Computed values

Within PBEsol, a tellurium dopant on an arsenic site (Te(As)) (site 3 of 3) in InGaPAs [P1, triclinic] (1/6 substitution) is found to have a lattice parameter along the a axis of 4.148 Å, a unit cell dimension b of 6.758 Å, a lattice parameter c of 10.75 Å, a mean dopant–neighbour distance over the 4 closest atoms of 2.776 Å and a volume change per atom of 2.613 %.
An oxygen dopant on a carbon site (O(C)) (site 2 of 3) in TiNb5C3N3 [Cm, monoclinic] (11.1% O-doped) was studied in PBE, where its lattice parameter along the a axis equals 13.67 Å, its unit cell dimension b equals 3.138 Å, its lattice parameter c equals 6.273 Å, its mean dopant–neighbour distance over the 6 closest atoms equals 2.364 Å and its volume change per atom equals 0.062 %.
Within PBE, BaNaCuO2 [C2/c] (remark: doubtful) is found to have a lattice parameter along the a axis of 8.724 Å and a conventional-cell β of 128.5 degrees.
CuZnSe2 [R3m, rhombohedral] was studied in PBEsol, where its lattice parameter along the a axis equals 3.891 Å and its lattice parameter c equals 19.24 Å.
SnPtSSe3 [P3m1, trigonal] was studied in PBE+D3(BJ), where its lattice parameter along the a axis equals 3.772 Å and its lattice parameter c equals 10.66 Å.
A lead dopant on an indium site (Pb(In)) (site 5 of 5) in In5GaAs6 [Pm, monoclinic] (1/10 substitution) was studied in PBE, where its lattice parameter along the a axis equals 7.537 Å, its unit cell dimension b equals 4.347 Å, its lattice parameter c equals 10.63 Å, its mean dopant–neighbour distance over the 4 closest atoms equals 2.774 Å and its volume change per atom equals 1.914 %.
Ga5P3As2 [R3m] was studied in PBE, where its lattice parameter along the a axis equals 3.960 Å, its lattice parameter c equals 48.52 Å, its density equals 4.472 g/cm3, its average nearest-neighbour interatomic distance equals 2.403 Å and its shortest nearest-neighbor distance equals 2.384 Å.
Within PBEsol, NiAs-type TiAs is found to have a lattice parameter along the a axis of 3.615 Å, a lattice parameter c of 6.062 Å, a density of 5.945 g/cm3, an average nearest-neighbour interatomic distance of 2.579 Å and a shortest nearest-neighbor distance of 2.579 Å. As measured, it has a = 3.64, c = 6.15 Å (β, NiAs type).
Within PBE, a gallium dopant on a germanium site (Ga(Ge)) in CeCu2Ge2 [I4/mmm, tetragonal] (1/10 substitution) is found to have a lattice parameter along the a axis of 4.166 Å, a lattice parameter c of 10.21 Å, a mean dopant–neighbour distance over the 5 closest atoms of 2.458 Å and a volume change per atom of -0.036 %.
An arsenic dopant on a sulfur site (As(S)) (next to 3 Cr) in WCrS2Se2 [P3m1, trigonal] (-2% biaxial strain in the (0001) plane, 1/8 doping) was studied in PBE+D3(BJ), where its lattice parameter along the a axis equals 3.097 Å, its lattice parameter c equals 12.29 Å, its mean dopant–neighbour distance over the 3 closest atoms equals 2.419 Å and its volume change per atom equals -0.968 %.
A nitrogen dopant on an oxygen site (N(O)) in LiNbO2 [Cmcm, orthorhombic] (6.25% N-doped, under -1% (11-20) epitaxial strain) was studied in PBEsol, where its lattice parameter along the a axis equals 2.922 Å, its unit cell dimension b equals 4.958 Å, its lattice parameter c equals 10.29 Å, its mean dopant–neighbour distance over the 6 closest atoms equals 2.075 Å and its volume change per atom equals 0.650 %.
Within PBEsol, Zr2CN [P4/mmm, tetragonal] is found to have a lattice parameter along the a axis of 3.262 Å and a lattice parameter c of 4.606 Å.
Within PBE, a cerium dopant on a lanthanum site (Ce(La)) (7-fold site) in orthorhombic La2Ti2O7 [Cmc21, orthorhombic] (1/8 substitution) is found to have a lattice parameter along the a axis of 3.907 Å, a unit cell dimension b of 25.87 Å, a lattice parameter c of 5.609 Å, a mean dopant–neighbour distance over the 7 closest atoms of 2.456 Å and a volume change per atom of -0.964 %.
NaMo3Se3 [P63/m, hexagonal] was studied in PBEsol, where its lattice parameter along the a axis equals 8.598 Å, its lattice parameter c equals 4.463 Å, its density equals 6.368 g/cm3, its average nearest-neighbour interatomic distance equals 2.684 Å and its shortest nearest-neighbor distance equals 2.598 Å. Measurements on NaMo3Se3 (P63/m) find a = 8.655, c = 4.485 Å (Tl2Mo6Se6 type, single crystal, X-ray diffraction).
Within r²SCAN, an arsenic dopant on a germanium site (As(Ge)) in orthorhombic Ca2Ge (12.5% As-doped) is found to have a lattice parameter along the a axis of 7.624 Å, a unit cell dimension b of 4.824 Å, a lattice parameter c of 9.063 Å, a mean dopant–neighbour distance over the 9 closest atoms of 3.231 Å and a volume change per atom of -0.319 %.
Ge2Si [P3m1, trigonal] was studied in r²SCAN, where its lattice parameter along the a axis equals 3.950 Å and its lattice parameter c equals 9.667 Å.